DFT results

Q: What does r2SCAN give for Sc2HfAlN (space group P4/mmm) (same cell size and shape as Sc2TiAlN)?
A: The ρλ product along [001] is 14.61 10⁻¹⁶ Ω m².

Q: What does r2SCAN give for SrMgIrGa (space group R3m) (same cell size and shape as SrMgNiGa)?
A: The ρλ product along [001] is 63.96 10⁻¹⁶ Ω m².

Q: What does PBEsol give for TiPt3In2 (space group P4/mmm) (same cell size and shape as TiRh3In2)?
A: The ρλ product along [001] is 18.16 10⁻¹⁶ Ω m².

Task: estimate the r2SCAN result for Au2In3Sn (space group R3m).
Answer: ρλ product along [001] 12.54 10⁻¹⁶ Ω m²

Task: estimate the r2SCAN result for LaCaSi4 (space group P6/mmm).
Answer: ρλ product along [001] 28.86 10⁻¹⁶ Ω m²

Q: What does r2SCAN give for SrAlAgSn2 (space group I-4m2)?
A: The ρλ product along [001] is 39.85 10⁻¹⁶ Ω m².

Q: What does PBEsol give for TaNb2W3 (space group P4/mmm)?
A: The ρλ product along [001] is 7.418 10⁻¹⁶ Ω m².

Task: estimate the PBEsol result for LaRu2SiP (space group I4mm).
Answer: ρλ product along [001] 9.095 10⁻¹⁶ Ω m²

Task: estimate the PBEsol result for Au2InZn3 (space group P-4m2) (same cell size and shape as Au2InAl3).
Answer: ρλ product along [001] 9.342 10⁻¹⁶ Ω m²

Task: estimate the r2SCAN result for Sc4HfRu (space group P4/mmm).
Answer: ρλ product along [001] 38.57 10⁻¹⁶ Ω m²

Q: What does r2SCAN give for Ta4WRu (space group P4/mmm)?
A: The ρλ product along [001] is 23.33 10⁻¹⁶ Ω m².

Q: What does r2SCAN give for Ba2CuAgC (space group P4/mmm)?
A: The ρλ product along [001] is 19.04 10⁻¹⁶ Ω m².